DFT results

o-Hf0.5Zr0.5O2(100)/a-SiO2 heterostructure, Zr atom (bonded to 6 O at 2.08 to 2.45 Å and 1 F at 2.16 Å; bonded to the added F; 1.8 Å into the orthorhombic Hf0.5Zr0.5O2 from the interface) at an O vacancy with added F (charge -1; 0.7 Å into the orthorhombic Hf0.5Zr0.5O2 from the interface) in a stack by HSE06 ΔSCF (remark: atoms' shifts narrowly missed their lab check; one small model of the interface; the alloy is an ordered stand-in) -> core-level Zr 3d binding-energy shift (relative to the mean line inside the orthorhombic Hf0.5Zr0.5O2 without the defect) -2.55 eV